DFT results

| formula | space group | case | method | remark | result |
|---|---|---|---|---|---|
| ErZrTi2P2 | I4mm | - | HSE12s | - | density of states within about 0.2 eV of the Fermi energy 1.006 states/eV per atom; DOS spin polarization near E_F -69.88 %; highest spin moment of any atom 2.715 μB |
| NbAl | Cmcm | - | LDA | - | density of states within about 0.2 eV of the Fermi energy 0.336 states/eV per atom; mean Fermi speed 4.605 10⁵ m/s |
| VMnIrNi | Pmmm | +1% axial strain in the [100] direction | optB88-vdW | doubtful | density of states within about 0.2 eV of the Fermi energy 0.971 states/eV per atom; mean Fermi speed 2.905 10⁵ m/s; DOS spin polarization near E_F -1.05 %; highest spin moment of any atom 2.427 μB |
| MgHf2Zn | P4mm | - | PBEsol | - | density of states within about 0.2 eV of the Fermi energy 0.764 states/eV per atom; mean Fermi speed 3.476 10⁵ m/s; Voigt–Reuss–Hill shear modulus 47.42 GPa; Hill-averaged Young's modulus 119.6 GPa; c11 150.7 GPa; c12 25.77 GPa |
| hexagonal VSi2 | - | - | mBEEF | - | density of states within about 0.2 eV of the Fermi energy 0.532 states/eV per atom |
| In2Al2N3Sb | Cm | - | HSE06 | - | density of states within about 0.2 eV of the Fermi energy 0.151 states/eV per atom |
| Li2PdAl | F-43m | at the lattice parameters of Li2AgAl | BLYP | - | density of states within about 0.2 eV of the Fermi energy 0.419 states/eV per atom; mean Fermi speed 7.779 10⁵ m/s; isotropically averaged Drude plasma energy 6.681 eV; (ρλ)_avg over directions 9.367 10⁻¹⁶ Ω m² |
| Ta3Ni | P4/mmm | - | r²SCAN | - | density of states within about 0.2 eV of the Fermi energy 0.945 states/eV per atom; mean Fermi speed 3.891 10⁵ m/s |
| ordered PtGa0.25Al0.75 | P4/mmm | - | MS1 | - | density of states within about 0.2 eV of the Fermi energy 0.327 states/eV per atom |
| AlB2-type YB2 | - | - | PBEsol | - | density of states within about 0.2 eV of the Fermi energy 0.329 states/eV per atom; mean Fermi speed 6.012 10⁵ m/s |
| Ba2TiSnSe6 | Fm-3m | - | PBEsol | doubtful | density of states within about 0.2 eV of the Fermi energy 0.406 states/eV per atom |
| Sc2GaP | Cmcm | - | HSE06 | - | density of states within about 0.2 eV of the Fermi energy 0.365 states/eV per atom |
| PtPd2Au | P4/mmm | at the lattice parameters of PtPd2Cu | HSE06 | - | density of states within about 0.2 eV of the Fermi energy 0.722 states/eV per atom; mean Fermi speed 4.874 10⁵ m/s |
| YPdIn | P-62m | - | HSE06 | - | density of states within about 0.2 eV of the Fermi energy 0.526 states/eV per atom |
| AgLuZn | P-62m | - | HISS | doubtful | density of states within about 0.2 eV of the Fermi energy 0.460 states/eV per atom |
| rocksalt TiN | Fm-3m | under biaxial strain of -2% in the (111) plane | HSE06 | - | density of states within about 0.2 eV of the Fermi energy 0.311 states/eV per atom; mean Fermi speed 9.370 10⁵ m/s; ΔE vs. the undeformed cell 15.40 meV atom⁻¹; mean in-plane stress σ_∥ (positive = tensile) -13.52 GPa |
| TiPtSSe3 | Pm | - | LDA | - | density of states within about 0.2 eV of the Fermi energy 0.077 states/eV per atom |
| TiAuZn4 | P6/mmm | at the lattice parameters of ZrAuZn4 | PBEsol | - | density of states within about 0.2 eV of the Fermi energy 0.528 states/eV per atom; isotropically averaged Drude plasma energy 4.693 eV; Drude plasma frequency for light polarized in the basal plane 4.191 eV; intraband plasma energy for polarisation parallel to the c axis 5.563 eV; (ρλ)_avg over directions 11.77 10⁻¹⁶ Ω m²; ab-plane ρ × λ 13.79 10⁻¹⁶ Ω m² |
| PtCd3 | P4/mmm | - | LDA | - | density of states within about 0.2 eV of the Fermi energy 0.312 states/eV per atom |
| SrZn2Ge2 | P-3m1 | at the lattice parameters of SrSn2Ge2 | HSE06 | - | density of states within about 0.2 eV of the Fermi energy 0.459 states/eV per atom |
| AuSnSb2 | Cmmm | under 0.5 GPa | TM | doubtful | density of states within about 0.2 eV of the Fermi energy 0.441 states/eV per atom |
| Sc4Zr2Bi2ON | I4/mmm | - | rMS-RPBEl | - | density of states within about 0.2 eV of the Fermi energy 0.788 states/eV per atom |
| Pt5Ag3 | R-3m | at the lattice parameters of Pt5Pd3 | optB88-vdW | - | density of states within about 0.2 eV of the Fermi energy 0.715 states/eV per atom |
| YRuIr | Imma | under biaxial strain of -1.5% in the (001) plane | r²SCAN+SOC | - | density of states within about 0.2 eV of the Fermi energy 0.918 states/eV per atom; ΔE vs. the undeformed cell 5.518 meV atom⁻¹; mean in-plane stress σ_∥ (positive = tensile) -3.288 GPa |